Computed values

According to DFT-PBEsol, Al2 C2 Cr3 Ta1 (space group P3m1) has a volume per atom of 12 A^3/atom. According to DFT (LDA), Ag2 Pb1 Sn3 (space group Pn-3m) (at the lattice parameters of Cu$_{2}$Sn$_{3}$Pb) (remark: doubtful) has a DOS within ~0.4 eV of E$_{F}$ of 0.534 states/eV per atom.